Calculated properties

inward diffusion of B at the Rh(110) surface, 1.6 B atoms/nm², from its most stable site up to 2.15 Å deep to that 2.15 to 4.3 Å deep; RPBE + harmonic transition-state theory on rescaled rev-vdW-DF2 geometries and vibrations (remark: not checked against measurements; a host atom moved far off its site); log₁₀(k/s⁻¹) at 200 °C: -8.0; log₁₀(k/s⁻¹) at 300 °C: -4.4; log₁₀(k/s⁻¹) at 400 °C: -1.9
a-In-Ga-O (cation ratio In:Ga = 1:5), Ga atom (neighbours O at 1.78, 1.84, 1.88 and 1.95 Å; nearest metal Ga at 2.76 Å; 2.45 Å from the defect) at an O vacancy (charge +2; the missing O was bonded to 1 In and 2 Ga; nearest metals Ga at 2.1 Å, Ga at 2.4 Å, In at 2.5 Å, Ga at 3.6 Å and Ga at 3.6 Å); LAK ΔSCF on r2SCAN geometries (remark: not checked against measurements; a learned potential made the glass; includes a lasting rearrangement of the glass; without the cell's charged background, about 0.2 eV higher per unit of positive charge); Ga 2p core-level binding energy shift relative to the Ga average in the defect-free film: 0.60 eV
bare AlN(10-10), C atom (in C9H17N2Zr; bonded to 3 H and N; one of 4 alike) of reacted ZrCp(NMe2)3 (split into C9H17N2Zr (on Al and N) and C2H6N (on Al)), coverage 0.59 per nm²; r2SCAN on r2SCAN+rVV10 geometries (remark: other products may be lower); ground-state QTAIM charge of C: 0.27 e; q_Bader(C) with the core hole (hole charge included): -0.79 e; screening electrons gained by the adsorbate with the core hole (Bader count, which overstates charge transfer): 0.19; max–min spread in initial-state C 1s chemical shifts among like atoms: 0.47 eV
disilicon dinitride oxide (space group Cmc2₁), P atom occupying a Si lattice site adjacent to a P atom occupying a Si lattice site (P_Si–P_Si), charge +1, spin 1/2, about C1 symmetry, nucleus: N with 1 P at 1.66 Å and 2 Si at 1.75 to 1.76 Å, 4.69 Å from the atom with the most spin; r2SCAN on HSE06 geometries (remark: this charge is never the stable one; in a test radical the isotropic part was over 25% off the all-electron value); isotropic ¹⁴N hfcc: 5.57 MHz; ¹⁴N anisotropic hyperfine constant b (A∥ = a + 2b): 1.40 MHz
amorphous SiO₂ surface with 4.1 OH groups per nm², band of the Hf-N stretch of N bonded to two C and Hf (mixed with the rock of CH3 bonded to C; 2 modes per cell) at the reacting site after the step O-H* + O-Hf(NEtMe)3* → (O)2Hf(NEtMe)2* + HNEtMe (earlier: Hf(NEtMe)4 binds at O-H and loses NEtMe as HNEtMe), supercell cross-section 1.5 nm²; r2SCAN+rVV10 (remark: one small patch, and a learned potential made the glass; the product may have lower forms); weight of the assigned motion in the band: 33 %
amorphous In-Ga-Zn-O (In:Ga:Zn = 1:3:2), O atom (neighbours Ga at 1.86 Å (which has 4 O), Ga at 1.92 Å (4 O), Ga at 1.95 Å (3 O); 2.98 Å from the defect) at an O vacancy (charge 0; the missing O was bonded to 2 Ga and 1 Zn; nearest metals Ga at 1.6 Å, Ga at 1.7 Å, Zn at 1.8 Å, Ga at 3.7 Å and Zn at 3.9 Å); r2SCAN with a full core hole (remark: such values missed their lab check; a learned potential made the glass); shift in the O K-edge absorption threshold with respect to the same atom without the defect: -0.60 eV; O K-edge absorption centroid shift relative to the same atom without the defect: 0.03 eV
aqueous cleavage of the Si-P bond of SiF3-PH2 (a cluster model of phosphorus-doped silicon) by F⁻, microsolvated by 3 extra waters, 1 mol/L etchant, associative route; r2SCAN-D4/SMD//B3LYP-D4 (remark: this method missed its lab check); activation free energy at 25 °C (largest rise from the reactants or any earlier minimum): 43.2 kJ mol⁻¹; log10(k_Eyring/s⁻¹) per bond at 25 °C with 1 mol/L etchant: 5.2
bare TiN(100) surface, reaction GaMe3 → GaMe2* + Me* (dissociative adsorption), periodic surface cell, 1.16 nm²; r2SCAN+rVV10 (remark: this method missed its lab check on barriers; its electronic state is in doubt; the saddle may be that of another motion); activation energy with respect to the adsorbed reactant: 1.38 eV; apparent activation energy (TS relative to the separated reactants): -0.19 eV; Ea,rev: 0.72 eV; overall reaction barrier, maximum energy rise from any state to a subsequent state: 1.38 eV